Calculated properties

[EAM (force field)] NiCu (10-10) surface in P63/mmc, #194, 8.6 Å thick film: surface energy = 2.66 J/m2
[MACE-MPA-0 (machine-learned potential)] ordered Ta0.1Nb0.9 (101) surface in P4/mmm, #123, 6.4 Å thick film: surface energy = 2.21 J/m2
[r2SCAN+D3(BJ)] Cs4RhO4 in I4/m, (100) surface, 17.2 Å film (remark: not the ground state): surface energy = 0.48 J/m2
[r2SCAN+SOC] Pt2AgZn2 in P4/mbm, (100) surface, 7.3 Å film: surface energy = 1.65 J/m2
[r2SCAN] ScBi3S6 (001) surface in P21/m, #11, 11.0 Å thick film (remark: doubtful: it includes the strain energy of another functional's geometry): surface energy = 0.26 J/m2
[r2SCAN+D4+SOC] CsAuTe in Pmma, (001) surface, 21.8 Å film (remark: doubtful: it includes the strain energy of another functional's geometry): surface energy = 0.14 J/m2
[LDA] Zr4AuAs (101) surface in P4/mcc, #124, 4.2 Å thick film (remark: doubtful: it includes the strain energy of another functional's geometry): surface energy = 1.90 J/m2
[PET-OMat-S (machine-learned potential)] NiWO4 in P21/c, (010) surface, 4.7 Å film: surface energy = 0.77 J/m2
[HSE06] AgZn4 in C2/m, (001) surface, 5.5 Å film (remark: doubtful: it includes the strain energy of another functional's geometry): surface energy = 0.98 J/m2
[PBEsol] ScBiO3 (100) surface in Pnma, #62, 5.8 Å thick film: surface energy = 0.85 J/m2
[HSE06] BaRh2In (11-20) surface in R-3m, #166, 9.2 Å thick film (remark: doubtful: it includes the strain energy of another functional's geometry): surface energy = 0.93 J/m2
[r2SCAN] CaYO2Cl in C2/m, (010) surface, 7.9 Å film: surface energy = 0.84 J/m2